Calculated properties

TaSbO5 (space group Cc) / DD-r²SCANH with spin-orbit coupling / DD-r2SCANH minimum direct gap minus fundamental gap: 0.00 eV
CaGeO3 perovskite (space group Pnma) / DD-r²SCANH with spin-orbit coupling / DD-r2SCANH minimum direct gap minus fundamental gap: 0.07 eV
alpha-BeH2 (space group Ibam) / DD-r²SCANH / DD-r2SCANH minimum direct gap minus fundamental gap: 0.00 eV
gold sesquioxide (space group Fdd2) / DD-r²SCANH with spin-orbit coupling / DD-r2SCANH minimum direct gap minus fundamental gap: 0.24 eV
In2P4Sr3 (space group Pnnm) / DD-r²SCANH with spin-orbit coupling / DD-r2SCANH minimum direct gap minus fundamental gap: 0.00 eV
CaGa2Te4 (space group I422) / DD-r²SCANH with spin-orbit coupling / DD-r2SCANH minimum direct gap minus fundamental gap: 0.46 eV
AgCs2NbSe4 (space group Fddd) / DD-r²SCANH with spin-orbit coupling / DD-r2SCANH minimum direct gap minus fundamental gap: 0.11 eV
BaCaMgP2 (space group Cmc21) / DD-r²SCANH with spin-orbit coupling / DD-r2SCANH minimum direct gap minus fundamental gap: 0.21 eV
InSe6Y3 (space group Cmc2_1) / DD-r²SCANH with spin-orbit coupling / DD-r2SCANH minimum direct gap minus fundamental gap: 0.22 eV
YInO3 (space group Pnma) / DD-r²SCANH with spin-orbit coupling / DD-r2SCANH minimum direct gap minus fundamental gap: 0.00 eV
CdMgP4Sn2 (space group I-4) / DD-r²SCANH with spin-orbit coupling / DD-r2SCANH minimum direct gap minus fundamental gap: 0.00 eV
F6HgMg2 (space group P-31m) / DD-r²SCANH with spin-orbit coupling / DD-r2SCANH minimum direct gap minus fundamental gap: 0.73 eV
CuLaO2 (space group P3m1) / DD-r²SCANH with spin-orbit coupling / DD-r2SCANH minimum direct gap minus fundamental gap: 0.08 eV
epsilon-diindium trisulfide / DD-r²SCANH with spin-orbit coupling / DD-r2SCANH minimum direct gap minus fundamental gap: 0.23 eV
perovskite O3RhSc / DD-r²SCANH with spin-orbit coupling / DD-r2SCANH minimum direct gap minus fundamental gap: 0.01 eV
CdMg2Te5Zn2 (space group C2) / DD-r²SCANH with spin-orbit coupling / DD-r2SCANH minimum direct gap minus fundamental gap: 0.00 eV
NiAs-type magnesium telluride / DD-r²SCANH with spin-orbit coupling / DD-r2SCANH minimum direct gap minus fundamental gap: 1.43 eV
GeKNdS4 (space group P2_1) / DD-r²SCANH (remark: 4f levels left out) / DD-r2SCANH minimum direct gap minus fundamental gap: 0.15 eV
AlGa3N4 (space group Pm) / DD-r²SCANH with spin-orbit coupling / DD-r2SCANH minimum direct gap minus fundamental gap: 0.00 eV
AlCdCuS3 (space group C222_1) / DD-r²SCANH with spin-orbit coupling / DD-r2SCANH minimum direct gap minus fundamental gap: 0.01 eV
zinc-blende calcium monoselenide / DD-r²SCANH with spin-orbit coupling / DD-r2SCANH minimum direct gap minus fundamental gap: 0.07 eV
Cd4MgS5 (space group I-4) / DD-r²SCANH with spin-orbit coupling / DD-r2SCANH minimum direct gap minus fundamental gap: 0.00 eV
MgAl2GeN4 (space group Pmn21) / DD-r²SCANH with spin-orbit coupling / DD-r2SCANH minimum direct gap minus fundamental gap: 0.00 eV
GaIn3O6 (space group R-3) / DD-r²SCANH with spin-orbit coupling / DD-r2SCANH minimum direct gap minus fundamental gap: 0.08 eV
Ge4Se6Si (space group Cc) / DD-r²SCANH with spin-orbit coupling / DD-r2SCANH minimum direct gap minus fundamental gap: 0.11 eV
LiTa3O8 (space group C2/c) / DD-r²SCANH with spin-orbit coupling / DD-r2SCANH minimum direct gap minus fundamental gap: 0.10 eV
kyawthuite (bismuth antimonate) / DD-r²SCANH with spin-orbit coupling / DD-r2SCANH minimum direct gap minus fundamental gap: 0.21 eV
chalcopyrite MgSiP2 (space group I-42d) / DD-r²SCANH / DD-r2SCANH minimum direct gap minus fundamental gap: 0.00 eV
O8Sn3Ti (space group Immm) / DD-r²SCANH with spin-orbit coupling / DD-r2SCANH minimum direct gap minus fundamental gap: 0.04 eV
CdP4Si2Zn (space group I-4) / DD-r²SCANH with spin-orbit coupling / DD-r2SCANH minimum direct gap minus fundamental gap: 0.00 eV
CuS2Sc (space group P3m1) / DD-r²SCANH with spin-orbit coupling / DD-r2SCANH minimum direct gap minus fundamental gap: 0.71 eV
Al3InP4 (space group P-43m) / DD-r²SCANH with spin-orbit coupling / DD-r2SCANH minimum direct gap minus fundamental gap: 0.00 eV